Simulation summary

We ran RPBE on rescaled rev-vdW-DF2 geometries on Zn substituting for one Mo atom at a depth of 3.1 Å in Si-terminated tetragonal MoSi$_{2}$(112) (remark: the same calculation in rev-vdW-DF2 missed its lab check on pure metals) and found that its substitution energy (Zn taken from solid Zn, Mo returned to solid Mo) is 2.92 eV and its segregation energy (from the like site 5.0 Å deep, negative if this site is favored) is -0.43 eV.
We ran r²SCAN ΔSCF on r²SCAN+rVV10 geometries on a surface Al atom (bonded to 5 O, and to S of the adsorbate; 2.0 Å below the adsorbate-free surface's top heavy atom) beside intact adsorbed EtSH on OH-terminated amorphous Al$_{2}$O$_{3}$ (7.2 OH nm⁻²) (adsorbate coverage of 0.90 per nm²) (remark: its lab check passed, but had no case like this; one small patch, and a learned potential made the glass; the surface is metastable, as it has a lower form) and found that its core-level Al 2p3/2 binding-energy shift (relative to the substrate's own line) is 0.63 eV, its initial-state part of the Al 2p3/2 shift (relative to the substrate's own line) is 0.64 eV and its final-state (screening) part of the Al 2p3/2 shift (relative to the substrate's own line) is -0.01 eV.
When a short-circuited Al(111)/wurtzite Al$_{0.67}$Sc$_{0.33}$N(0001)/Al(111) capacitor (monodomain ferroelectric 6 cation layers thick, fcc Al strained to be commensurate with it, less abundant cation ordered into zigzag chains, sharp interfaces) is calculated with PBEsol on r²SCAN+rVV10 geometries (remark: the same calculation in HSE06 missed its lab check; the film is so thin that its interfaces distort its middle; an electrode reconstructed), the electron barrier (interface that the polarization points away from) is 0.69 eV, the electron barrier (interface that the polarization points toward) is 0.86 eV, the hole barrier (interface that the polarization points away from) is 2.09 eV and the hole barrier (interface that the polarization points toward) is 1.92 eV.
We ran r²SCAN ΔSCF on r²SCAN+rVV10 geometries on an N atom (bonded to N, and to Al and 2 Ni of the surface) of intact adsorbed N2O on clean NiAl(110) (adsorbate coverage of 1.08 per nm²) (remark: not checked against measurements; at best metastable, as a reacted form is lower) and found that its core-level N 1s binding-energy shift (relative to N bonded to N in gaseous N2O, after adding the adsorbate-free surface's work function) is -5.64 eV, its initial-state part of the N 1s shift (relative to N bonded to N in gaseous N2O, after adding the adsorbate-free surface's work function) is -0.57 eV and its final-state (screening) part of the N 1s shift (relative to N bonded to N in gaseous N2O, after adding the adsorbate-free surface's work function) is -5.07 eV.
We ran ωB97M-V/SMD//B3LYP-D4 with 12 explicit outer waters and a learned potential's vibrations on the aqueous conversion of [Zr(C4H3O6)(OH)(H2O)4] (dodecahedral, singlet, ligand bound by 1 alcohol O and 2 carboxyl O, protonated at alcohol O) to [Zr(C4H4O6)(OH)2(H2O)2] (octahedral, singlet, ligand bound by 2 carboxyl O, protonated at alcohol O ×2) (balanced by liquid water; ligand, in any protonation state: L-tartrate) (remark: not checked against measurements; unsure by about 10 kJ/mol) and found that its standard Gibbs energy change at 25 °C is 40.0 kJ/mol.
We ran r²SCAN+rVV10 on an inhibitor layer of methanesulfonic acid (bound by MeSO3H → CH3SO3* + ½ H2) on bare Ru(0001) (1.57 nm² cell) (remark: this method missed its lab check on layers' densities and losses) and found that its reaction energy per added molecule (from 0 to 0.6 per nm²) is -2.24 eV, its reaction energy per added molecule (from 0.6 to 1.3 per nm²) is -2.25 eV, its reaction energy per added molecule (from 1.3 to 1.9 per nm²) is -2.22 eV, its reaction energy per added molecule (from 1.9 to 2.5 per nm²) is -2.22 eV, its reaction energy per added molecule (from 2.5 to 3.2 per nm²) is -2.13 eV and its reaction energy per added molecule (from 3.2 to 3.8 per nm²) is -2.16 eV.
We ran a collision-limit estimate on ωB97M(2)//PBE0-D3(BJ) on the gas-phase reaction ZrCl4(thf) → ZrCl4 + THF (thf: tetrahydrofuran) (remark: not checked against measurements) and found that its log10 of an upper bound on the high-pressure rate constant in s⁻¹ (200 °C) is 7.8, its log10 of an upper bound on the high-pressure rate constant in s⁻¹ (300 °C) is 9.6 and its log10 of an upper bound on the high-pressure rate constant in s⁻¹ (400 °C) is 10.8.
We ran B2GP-PLYP-D3(BJ)//ωB97X-D3(BJ) on the gas-phase ion-pair formation e⁻ + CNMe → CN⁻ + CH3⁺ + e⁻ (parent molecule: methyl isocyanide) (remark: not checked against measurements) and found that its thermochemical threshold energy at 0 K is 10.09 eV.